LAK on r2SCAN geometries gives an O atom (bonded to 3 Ga; 3.62 Å from the defect) at interstitial H (charge -1; as a hydroxyl; nearest metals Ga at 2.4 Å, Ga at 2.5 Å, Ga at 2.7 Å, Ga at 3.3 Å and Ga at 3.3 Å) in amorphous Ga2O3 (remark: such values missed their lab check; a learned potential made the glass; metals trap two of the electrons; includes a lasting rearrangement of the glass) a ¹⁷O QCC (C_Q) of 6.30 MHz.
HSE06 on r2SCAN geometries gives an O atom (bonded to 3 Ga; 3.30 Å from the defect) at interstitial H (charge -1; as H on metal; nearest metals Ga at 1.6 Å, Zn at 2.4 Å, Ga at 2.8 Å, Zn at 2.9 Å and Ga at 3.0 Å) in amorphous indium gallium zinc oxide with an atomic ratio of In:Ga:Zn = 1:4:1 (remark: such values missed their lab check; a learned potential made the glass; usually not the lowest form at this charge) a ¹⁷O QCC (C_Q) of 5.48 MHz.
HSE06 on r2SCAN geometries gives an O atom (bonded to 1 In and 2 Ga; to 2 In and 2 Ga without the defect; 1.75 Å from the defect) at interstitial H (charge -1; as a hydroxyl; nearest metals Ga at 2.3 Å, Ga at 2.5 Å, Ga at 2.5 Å, Ga at 2.6 Å and In at 3.0 Å) in In-Ga-O in the amorphous phase (In:Ga at. ratio 1:2) (remark: such values missed their lab check; a learned potential made the glass; metals trap two of the electrons, and in HSE06 such forms are almost never as stable as charge +1; includes a lasting rearrangement of the glass) a ¹⁷O QCC (C_Q) of 4.21 MHz.
r2SCAN gives an O atom (bonded to 3 In and 1 Ga; 3.65 Å from the defect) at interstitial H (charge -1; as H on metal; nearest metals In at 1.8 Å, In at 2.0 Å, Ga at 2.4 Å, Ga at 3.3 Å and Ga at 3.6 Å) in amorphous In-Ga oxide (In:Ga = 2:1) (remark: such values missed their lab check; a learned potential made the glass; usually not the lowest form at this charge) a ¹⁷O QCC (C_Q) of -0.90 MHz and an electric field gradient asymmetry parameter of 0.56.
r2SCAN predicts that an O atom (bonded to 3 Ga; 3.05 Å from the defect) at an O vacancy holding one H (charge -1; as H on metal; the missing O was bonded to 1 In and 2 Ga; nearest metals Ga at 1.7 Å, In at 1.9 Å, Ga at 2.1 Å, Ga at 3.1 Å and Ga at 3.6 Å) in amorphous In-Ga oxide (In:Ga = 1:5) (remark: such values missed their lab check; a learned potential made the glass; metals trap two of the electrons, and in HSE06 such forms are almost never as stable as charge +1) has a ¹⁷O QCC (C_Q) of 5.43 MHz and an electric field gradient asymmetry parameter of 0.60.
HSE06 on r2SCAN geometries gives an O atom (bonded to 4 In; 2.76 Å from the defect) (the higher in coupling of 2 such) at an O vacancy (charge +2; the missing O was bonded to 4 In; nearest metals In at 2.3 Å, In at 2.4 Å, In at 2.5 Å, In at 2.8 Å and Zn at 3.4 Å) in In-Zn-O in the amorphous phase (In:Zn at. ratio 2:1) (remark: such values missed their lab check; a learned potential made the glass) a ¹⁷O QCC (C_Q) of -1.68 MHz.
HSE06 on r2SCAN geometries predicts that an O atom (bonded to 1 In and 2 Ga at 1.84 to 2.20 Å) in amorphous indium gallium zinc oxide with an atomic ratio of In:Ga:Zn = 2:3:1 (defect-free, quenched sample 7) (remark: such values missed their lab check; a learned potential made the glass) has a ¹⁷O QCC (C_Q) of 4.75 MHz.
r2SCAN gives an O atom (bonded to 4 In at 2.10 to 2.26 Å) in In-Zn-O in the amorphous phase (In:Zn at. ratio 5:1) (defect-free, quenched sample 4) (remark: such values missed their lab check; a learned potential made the glass) a ¹⁷O QCC (C_Q) of 1.38 MHz and an electric field gradient asymmetry parameter of 0.18.
HSE06 on r2SCAN geometries predicts that an O atom (bonded to 1 Ga and 3 Zn at 1.87 to 2.06 Å) in Ga-Zn-O in the amorphous phase (Ga:Zn at. ratio 1:2) (defect-free, quenched sample 4) (remark: such values missed their lab check; a learned potential made the glass) has a ¹⁷O QCC (C_Q) of -2.41 MHz.
LAK on r2SCAN geometries gives an O atom (bonded to 2 Ga and 1 Zn; 3.10 Å from the defect) at interstitial H (charge +1; as a hydroxyl; nearest metals Zn at 2.4 Å, Zn at 2.5 Å, Zn at 2.6 Å, Ga at 2.9 Å and Zn at 3.2 Å) in amorphous indium gallium zinc oxide with an atomic ratio of In:Ga:Zn = 2:1:3 (remark: such values missed their lab check; a learned potential made the glass; includes a lasting rearrangement of the glass) a ¹⁷O QCC (C_Q) of 4.23 MHz.
HSE06 on r2SCAN geometries predicts that an O atom (neighbours Ga at 1.81 Å (which has 4 O), Ga at 1.85 Å (4 O), Ga at 2.17 Å (4 O); 2.59 Å from the defect) at an O vacancy with one H 2.6 Å away (charge -1; as H on metal; the missing O was bonded to 3 Ga; the metals nearest to the vacant site are Ga at 1.4 Å, Ga at 1.6 Å, Ga at 2.2 Å, Ga at 3.4 Å and Zn at 3.4 Å) in amorphous Ga-Zn oxide (Ga:Zn = 2:1) (remark: such values missed their lab check; a learned potential made the glass; metals trap two of the electrons) has a ¹⁷O QCC (C_Q) of -5.79 MHz and an electric field gradient asymmetry parameter of 0.82.
r2SCAN predicts that an O atom (bonded to 2 In, 1 Ga and 1 Zn at 1.93 to 2.27 Å) in amorphous indium gallium zinc oxide with an atomic ratio of In:Ga:Zn = 3:2:1 (defect-free, quenched sample 7) (remark: such values missed their lab check; a learned potential made the glass) has a ¹⁷O QCC (C_Q) of 3.18 MHz and an electric field gradient asymmetry parameter of 0.14.
HSE06 on r2SCAN geometries gives an O atom (bonded to 2 Ga and 2 Zn at 1.89 to 2.11 Å) in Ga-Zn-O in the amorphous phase (Ga:Zn at. ratio 5:1) (defect-free, quenched sample 8) (remark: such values missed their lab check; a learned potential made the glass) a ¹⁷O QCC (C_Q) of 3.59 MHz.
LAK on r2SCAN geometries gives an O atom (bonded to 3 In and 1 Ga; 3.28 Å from the defect) at an O vacancy (charge 0; the missing O was bonded to 2 In and 1 Ga; nearest metals In at 1.9 Å, In at 2.1 Å, Ga at 2.1 Å, In at 3.4 Å and In at 3.5 Å) in amorphous In-Ga oxide (In:Ga = 3:1) (remark: such values missed their lab check; a learned potential made the glass; it may ionize in a larger cell) a ¹⁷O QCC (C_Q) of -2.81 MHz.
r2SCAN predicts that an O atom (bonded to 1 In and 3 Zn at 1.92 to 2.13 Å) in In-Zn-O in the amorphous phase (In:Zn at. ratio 1:2) (defect-free, quenched sample 7) (remark: such values missed their lab check; a learned potential made the glass) has a ¹⁷O QCC (C_Q) of -1.16 MHz and an electric field gradient asymmetry parameter of 0.23.
LAK on r2SCAN geometries predicts that an O atom (bonded to 3 In and 1 Ga; 2.73 Å from the defect) (the higher in coupling of 2 such) at an O vacancy (charge +2; the missing O was bonded to 4 In; nearest metals In at 2.2 Å, In at 2.6 Å, In at 2.7 Å, In at 3.1 Å and In at 3.6 Å) in amorphous indium gallium zinc oxide with an atomic ratio of In:Ga:Zn = 3:1:1 (remark: such values missed their lab check; a learned potential made the glass) has a ¹⁷O QCC (C_Q) of -2.52 MHz.